WMoTeS3, sheet by DFT-PBE → ΔE_mix vs. isostructural 2D WMoTe4 and 2D WMoS4 -38.98 meV per atom
ordered W0.5Mo0.5Te1.5S0.5, nanosheet by optB88-vdW → ΔE_mix vs. isostructural 2D WMoTe4 and 2D WMoS4 -10.10 meV per atom
ordered W0.5Mo0.5TeS, nanosheet by PET-OMAD-S (machine-learned potential) → ΔE_mix vs. isostructural 2D WMoTe4 and 2D WMoS4 -78.67 meV per atom